compound & symmetry & system & functional & remark & DOS within ~0.4 eV of E_F [states/eV per atom] \\
\hline
Ba2 Pd9 Sr1 & C2/m & neutral interstitial palladium, supercell of 36 atoms & GGA-PBEsol & doubtful: it relaxed to a cell whose proportions differ from the given one's by over 8% & 0.674 \\
Ga3 In2 Sb5 & F222 & sulfur-for-antimony substitution (next to 4 Ga and 2 Sb), 1 in every 15 substituted & AM05 & - & 0.408 \\